{"compound": "clean Mo(100) surface after addition of 1.3 F/nm²", "system": "recoil ejection of MoF from the surface, 7.926 eV outward recoil normal to the surface applied to all of MoF including shared ligands, one trajectory, 9 Mo-Mo and 1 F-Mo bonds to the surface, Mo 1.69 Å below the highest atom, A = 0.79 nm², T = 0 K", "method": "r²SCAN molecular dynamics", "largest slab-atom displacement at the moment the ejected MoF comes clear [angstrom]": 0.29}